compound, case, method, remark, result
AlMeCl2 adsorbed on bare C54-TiSi2(001), "intact molecule, surface coverage 0.64 nm^-2", r2SCAN+rVV10, "the thin slab distorts; the surface is metastable, as it has a lower form; at best metastable, as a reacted form is lower in r2SCAN+rVV10", shortest Cl_ads–Ti_surf bond distance 2.53 angstrom; shortest Al_ads–Si_surf bond distance 2.43 angstrom; largest Δr(Al–Cl) upon adsorption 0.201 angstrom; largest Δr(Al–C) upon adsorption 0.020 angstrom; largest Δr(C–H) upon adsorption 0.004 angstrom
WOCl4 adsorbed on a bare TiN(100) slab, "intact molecule, surface coverage 0.86 nm^-2", r2SCAN+rVV10, -, shortest Cl_ads–Ti_surf bond distance 2.43 angstrom; shortest W_ads–N_surf bond distance 2.14 angstrom; shortest O_ads–Ti_surf bond distance 2.03 angstrom; largest Δr(W–Cl) upon adsorption 0.275 angstrom; largest Δr(W–O) upon adsorption 0.116 angstrom